Relaxed structures from a DFT study of the aqueous cleavage of the Ge-O bond of Ge(OH)F2-OSiH3 (a cluster model of SiGe's oxide) by acid hydrolysis with H3O⁺; 3 further explicit waters

They can include metastable forms and fragments. Learned potentials proposed many of the starting structures.

The reactants' complex (2 F, 1 Ge, 13 H, 6 O and 1 Si atoms, charge +1, singlet), relaxed in B3LYP-D4 in a continuum of water:
23
pbc="F F F"
O -1.489 -1.288 -1.511
Ge 0.015 -1.759 -0.799
F 1.388 -0.981 -1.567
F 0.264 -3.455 -1.106
O 0.156 -1.493 0.919
Si 1.282 -1.833 2.117
O 1.934 1.395 0.02
O -1.499 1.275 -2.333
O -0.53 2.106 -0.032
O -1.73 0.553 1.596
H -1.502 -0.343 -1.835
H 2.645 -1.655 1.573
H 1.086 -3.225 2.576
H 1.007 -0.872 3.205
H 2.039 0.656 -0.605
H 0.464 1.844 -0.02
H 2.548 2.083 -0.285
H -0.896 1.855 -0.937
H -2.375 1.627 -2.563
H -1.195 -0.261 1.508
H -1.019 1.517 0.661
H -0.938 1.438 -3.11
H -1.655 0.814 2.528

The products' complex (2 F, 1 Ge, 13 H, 6 O and 1 Si atoms, charge +1, singlet), relaxed in B3LYP-D4 in a continuum of water:
23
pbc="F F F"
O 2.099 -0.363 -0.248
Ge 1.187 -0.359 -1.783
F 2.144 0.975 -2.541
F 1.676 -1.498 -3.039
O 0.667 0.264 1.977
Si 0.391 1.886 2.233
O 0.1 -1.886 -1.09
O -0.377 0.496 -1.98
O -1.262 -1.328 1.089
O -2.398 0.326 -0.445
H 2.847 0.257 -0.293
H 1.64 2.568 2.653
H -0.122 2.529 0.999
H -0.62 1.961 3.31
H -0.409 -1.752 -0.229
H 0.594 -2.719 -1.002
H -0.246 1.393 -2.333
H 1.245 0.02 1.208
H -1.613 0.414 -1.109
H -0.607 -0.797 1.619
H -1.686 -1.976 1.673
H -3.166 -0.041 -0.922
H -2.081 -0.369 0.253

An intermediate (2 F, 1 Ge, 13 H, 6 O and 1 Si atoms, charge +1, singlet), relaxed in B3LYP-D4 in a continuum of water:
23
pbc="F F F"
O 0.578 2.329 0.174
Ge -1.232 1.477 0.315
F -1.83 3.132 0.414
F -2.913 0.81 0.421
O -0.862 0.758 -1.251
Si -1.616 -0.388 -2.184
O -0.684 0.708 1.841
O 2.486 0.569 -0.373
O 0.412 -3.041 0.407
O 1.327 -0.908 1.46
H 0.861 2.853 0.944
H -0.704 -0.655 -3.319
H -2.917 0.108 -2.689
H -1.827 -1.634 -1.406
H -1.418 0.241 2.277
H 1.849 -0.423 0.746
H 2.462 0.227 -1.283
H 1.328 1.7 -0.053
H 3.404 0.848 -0.217
H 0.262 -3.747 1.058
H -0.455 -2.887 -0.005
H 0.542 -0.304 1.678
H 0.948 -1.774 1.044

An intermediate (2 F, 1 Ge, 13 H, 6 O and 1 Si atoms, charge +1, singlet), relaxed in B3LYP-D4 in a continuum of water:
23
pbc="F F F"
O -0.382 0.136 1.664
Ge -0.993 -0.077 -0.033
F 0.401 -1.243 -0.337
F -2.322 1.163 0.296
O -2.165 -1.363 -0.383
Si -3.821 -1.378 -0.381
O 2.873 -0.353 -0.081
O 2.062 1.506 -1.662
O 2.041 0.443 2.217
O -0.367 0.952 -1.391
H -0.938 0.769 2.15
H -4.217 -2.758 -0.749
H -4.371 -0.429 -1.379
H -4.363 -1.054 0.96
H 3.665 -0.896 -0.227
H 2.082 -0.923 -0.239
H 2.523 0.127 1.374
H 2.534 0.803 -1.091
H 2.337 1.378 -2.589
H 2.295 -0.147 2.951
H 1.014 0.311 2.02
H -0.923 1.742 -1.507
H 1.033 1.288 -1.584

An intermediate (2 F, 1 Ge, 13 H, 6 O and 1 Si atoms, charge +1, singlet), relaxed in B3LYP-D4 in a continuum of water:
23
pbc="F F F"
O 1.202 1.247 0.898
Ge 1.539 1.238 -0.865
F 0.583 2.403 -1.786
F 2.938 2.379 -0.733
O -0.012 -0.004 -1.031
Si -0.025 -1.633 -1.533
O 0.419 -0.769 2.268
O -2.244 0.905 -0.131
O 2.42 -0.041 -1.72
O -2.003 -1.023 1.81
H 1.826 1.815 1.382
H 0.909 -2.399 -0.687
H -1.422 -2.064 -1.311
H 0.331 -1.708 -2.961
H -0.631 -0.897 2.083
H 3.36 0.175 -1.834
H 0.756 0.017 1.705
H -2.981 0.878 -0.763
H -2.189 1.827 0.171
H 0.889 -1.571 1.977
H -0.897 0.387 -0.702
H -2.231 -0.315 1.161
H -2.536 -0.847 2.602
